First-principles data

orthorhombic Hf0.5Zr0.5O2(100) on amorphous SiO2, O atom (bonded to 1 Si at 1.61 Å and 1 Hf at 2.15 Å with an angle of 125°; 6.3 Å from the defect's centre; 0.7 Å into the amorphous SiO2 from the interface) at interstitial H (charge -1; 0.4 Å into the amorphous SiO2 from the interface) in a stack by PBEsol ΔSCF on HSE06 geometries (remark: atoms' shifts narrowly missed their lab check; one small model of the interface; the alloy is an ordered stand-in) => ΔBE (O 1s, same atom, with defect minus without) -0.18 eV, contribution of initial-state effects to the oxygen 1s XPS shift compared with the same atom without the defect -0.19 eV, screening part of the defect-induced O 1s core-level shift (same atom, with vs. without the defect) 0.01 eV
amorphous InGaZnO4 (cooled at 3 K/ps), O atom (neighbours Ga at 1.84 Å (which has 3 O), Ga at 1.85 Å (5 O), In at 2.24 Å (6 O); 3.25 Å from the defect) at an O vacancy holding one H (charge -1; as H on metal; the missing O was bonded to 2 Ga and 2 Zn; nearest metals Ga at 1.6 Å, Zn at 1.7 Å, Zn at 2.0 Å, Ga at 2.5 Å and Zn at 3.4 Å) by HSE06 ΔSCF on r2SCAN geometries (remark: not checked against measurements; a learned potential made the glass; it may ionize in a larger cell; metals trap two of the electrons, and in HSE06 such forms are almost never as stable as charge +1; without the cell's charged background, about 0.2 eV higher per unit of positive charge) => ΔEB(O 1s) with respect to the pristine-film O average -0.83 eV
amorphous InZnO_x (In/Zn = 1/1), O atom (neighbours Zn at 1.94 Å (which has 4 O), In at 2.13 Å (5 O), In at 2.24 Å (5 O), In at 2.24 Å (6 O)), non-defective cell, melt-quench realization 6 by r2SCAN ΔSCF (remark: not checked against measurements; a learned potential made the glass) => ΔEB(O 1s) with respect to the pristine-film O average 0.34 eV
clean h-La₂O₃(0001) surface, surface O atom (bonded to O and 3 La; 2.3 Å below the adsorbate-free surface's top heavy atom; one of 2 alike) beside reacted H2O2 (split into 2 × OH (on La)), at a coverage of 0.83/nm² by PBEsol ΔSCF on r2SCAN+rVV10 geometries (remark: its lab check passed, but had no case like this; the substrate's O line converged slowly; other products may be lower; a little less sure, as it converged slowly) => ΔBE(O 1s) vs. the substrate peak 2.86 eV
bare GaAs(110), O atom (bonded to H and C, and to Ga of the surface) of intact adsorbed iPrOH, coverage 0.74 per nm² by HSE06 ΔSCF on r2SCAN+rVV10 geometries (remark: not checked against measurements) => O 1s CLS relative to the O bonded to H and C in gas-phase isopropanol (iPrOH) -0.27 eV
pristine (10-10)-oriented slab of wurtzite-phase ZnO, O atom (in C9H21O3Ti; bonded to C and Ti) of the adsorbed product of the step Ti(OiPr)4 → Ti(OiPr)3* + OiPr*, at a coverage of 0.75/nm² by PBEsol ΔSCF on r2SCAN+rVV10 geometries (remark: not checked against measurements; the product may have lower forms) => O 1s CLS relative to the O bonded to C and Ti in gas-phase titanium(IV) isopropoxide, Ti(OiPr)4 0.70 eV
hydroxylated α-Al₂O₃(0001) (15.3 bridging OH/nm²), O atom (bonded to C and Al; accepting an H bond from O; one of 3 alike) of intact adsorbed Al(OiPr)3, at a coverage of 0.73/nm² by r2SCAN ΔSCF on r2SCAN+rVV10 geometries (remark: not checked against measurements) => core-level O 1s binding-energy shift (relative to O bonded to C and Al in gaseous Al(OiPr)3) -1.35 eV, initial-state part of the O 1s shift (relative to O bonded to C and Al in gaseous Al(OiPr)3) -0.50 eV, final-state (screening) part of the O 1s shift (relative to O bonded to C and Al in gaseous Al(OiPr)3) -0.85 eV
bare m-HfO₂(001) surface, O atom (in HO2; bonded to H and O, and to Hf of the surface; donating an H bond to O) of reacted H2O2 (split into HO2 (on Hf) and H (on O)), at a coverage of 0.95/nm² by HSE06 ΔSCF on r2SCAN+rVV10 geometries (remark: not checked against measurements; the surface is metastable, as it has a lower form; other products may be lower; less sure, as electrons probably drifted into a level that the hole pulls down) => O 1s XPS chemical shift vs. O bonded to both H and O in the free H₂O₂ molecule -1.67 eV